When the cleavage of the Si–N bond in the silicon nitride model cluster Si(NHSiH3)2(NH2)-NHSiH3 by aqueous HF2⁻ in the presence of NH4⁺ (reactants plus 3 explicit H2O, preformed etchant complex conc. 1 M, associative mechanism) is calculated with ωB97M-V/SMD//B3LYP-D4 (remark: this method missed its lab check), the electronic energy ΔE of the third reaction intermediate (adduct) measured from the separated reactants is -80.4 kJ mol⁻¹, the electronic energy of the fourth transition state (Si–N bond breaking) with respect to the isolated reactants is -64.9 kJ mol⁻¹ and the electronic energy of the exit-channel complex relative to the separated-reactant asymptote is -120.4 kJ mol⁻¹.